Computed values

compound & space group & system & method & result & experimental value \\
\hline
monoclinic Cu$_2$GaTe$_3$ & No. 9 & - & Boltzmann equation in the hybrid HSE06 & average phonon broadening relative to mode frequency at 300 K from the BTE with the HSE06 hybrid functional 1.21 % & - \\
tetragonal Pt$_3$CuZn$_4$ & No. 139 & - & DFT (r2SCAN) & bulk elastic modulus 179 GPa & - \\
Bi2 Sr1 Zn1 & I4/mmm, no. 139 & - & r2SCAN+rVV10 & cell volume per atom 29 A^3/atom & - \\
Mg5ZnO6 & C2/m & - & Boltzmann equation in r2SCAN & κ$_L$,max/κ$_L$,min at 300 K (r2SCAN, BTE) 1.11; lattice thermal conductivity along the least conductive direction at 300 K (r2SCAN) 17.4 W/m·K; r2SCAN Boltzmann-equation mean phonon linewidth relative to frequency at 300 K 1.24 %; average κ$_L$ at 300 K (BTE, r2SCAN) 18.16 W/m·K & - \\
hexagonal perovskite barium nickelate & - & - & DFT (r2SCAN) & shear modulus G 29 GPa; Young's modulus E 80 GPa & - \\
rhombohedral HgInGa$_3$As$_4$S & No. 160 & - & r2SCAN+rVV10 & ρ 5.88 g/cm3; energy relative to competing phases 41 meV/atom; energy of cohesion 3.16 eV per atom & - \\
orthorhombic Li$_2$Co(CO$_3$)$_2$ & No. 43 & - & r2SCAN+U & cell volume per atom 11 A^3/atom & - \\
Ba2La2Se5 & Cmcm & - & r2SCAN+rVV10 & E$_f$ -2.3 eV per atom & - \\
CaSe & F-43m & - & DFT (r2SCAN) & ε$_{inf}$ 3.65 & CaSe (rock-salt, Fm-3m): electronic permittivity 5.1 \\
La2AsI2 & P-3m1 & - & rev-vdW-DF2 & E$_f$ -1.6 eV per atom & - \\
spinel Sn$_3$N$_4$ & No. 227 & - & TASK & calculated energy gap 1.4 eV & band gap 1.55 eV (γ, spinel) \\
Li3Co2GaO6 & C2/m & - & r2SCAN+U & ρ 5.11 g/cm3; energy relative to competing phases 14 meV/atom & - \\
monoclinic Zr$_2$NiGa$_3$ & No. 8 & - & r2SCAN, harmonic & min ω$_{opt}$(Γ) (r2SCAN, < 0 if imaginary) 83 cm^-1; frequency of the top phonon branch at Γ at the r2SCAN level, ignoring LO-TO splitting 277 cm^-1; lowest wavenumber of the cell-doubling phonons calculated with r2SCAN (negative if imaginary) 75 cm^-1; r²SCAN minimum phonon frequency (negative if imaginary, otherwise set to 0) 0 cm^-1; highest lattice vibrational frequency from the r2SCAN meta-GGA 281 cm^-1; mean phonon wavenumber at the r²SCAN level 167 cm^-1 & - \\
tetragonal BeZnSi$_2$P$_4$ & No. 121 & - & hybrid DFT (HSE06) & BTE-calculated κ$_{latt}$ in the direction of easiest heat flow at 300 K (DFT-HSE06) 51.21 W/m·K; increase in lattice thermal conductivity on isotopic purification at 300 K (HSE06) 5.6 % & - \\
trigonal Mg$_2$CdS$_3$ & No. 164 & - & r2SCAN+rVV10 & shear modulus G 50 GPa; Young's modulus E 125 GPa & - \\
tetragonal AcAgOS & No. 129 & element: Ag & r2SCAN, harmonic & min ω$_{opt}$(Γ) (r2SCAN, < 0 if imaginary) 37 cm^-1; frequency of the top phonon branch at Γ at the r2SCAN level, ignoring LO-TO splitting 449 cm^-1; lowest wavenumber of the cell-doubling phonons calculated with r2SCAN (negative if imaginary) 28 cm^-1; r²SCAN minimum phonon frequency (negative if imaginary, otherwise set to 0) 0 cm^-1; highest lattice vibrational frequency from the r2SCAN meta-GGA 523 cm^-1; mean phonon wavenumber at the r²SCAN level 183 cm^-1 & - \\
tetragonal CoSn$_2$ & No. 140 & - & DFT (r2SCAN) & mean interband contribution to Im ε between 800 and 2500 nm 38.9; volume-normalized absorption cross-section of a small spherical particle in water, averaged over λ = 700–1350 nm 3.8 μm² per μm³; volume-normalized absorption cross-section of a small spherical particle in water, averaged over λ = 400–700 nm 8.7 μm² per μm³ & - \\
tetragonal Cd$_3$BeS$_4$ & No. 121 & - & hybrid DFT (HSE06) & calculated direct band gap 2.71 eV; calculated E$_g$^SOC 2.68 eV & - \\
hexagonal Sc$_2$RuAl$_3$(10$\bar{1}$0) surface & No. 194 & - & DFT (r2SCAN) & E$_{surf}$ 1.5 J/m^2 & - \\
cubic PdAl$_2$ & No. 225 & - & DFT (r2SCAN) & E$_f$ -0.6 eV per atom & - \\
orthorhombic Ho$_2$S(301) surface & No. 62 & - & DFT (r2SCAN) & E$_{surf}$ 0.9 J/m^2 & - \\
AgAsO3 & R-3 & - & HSE06 with spin-orbit coupling where it matters, averaged at 300 K, over all directions & average hole effective mass (HSE06) 1.68 m0 & - \\
defect chalcopyrite CdGa$_2$Se$_4$ & - & - & derived from AMSET without the carriers' screening of phonons (r2SCAN's bands fitted to HSE06's, with spin-orbit coupling), and from the phonons' Boltzmann equation (r2SCAN+rVV10) & maximum p-type thermoelectric figure of merit at 600 K (κ$_L$ scaled from 300 K) 0.216 & - \\
triclinic BaGa$_2$SiS$_6$ & No. 1 & - & at 0 K, r2SCAN & maximum clamped Pockels coefficient r^S 4.47 pm/V; maximum clamped n³r/ε (ε along the applied field) 4.53 pm/V; n³r^S in the optimum orientation 50.0 pm/V & - \\